compound & system & theory & remark & length of the shortest nitrogen–titanium bond [angstrom] & N-Ti bond length (max) [angstrom] & surface–adsorbate N–W bond length [angstrom] \\
\hline
bare TiN(100) surface & surface N atom (bonded to 5 Ti, and to W of the adsorbate; level with the adsorbate-free surface's top heavy atom) beside the adsorbed product of the step WF6 → WF5* + F*, adsorption density 0.86 nm⁻² & r2SCAN+rVV10 & the program warned about the relaxation's electronic state; the product may have lower forms & 1.99 & 2.18 & 2.01 \\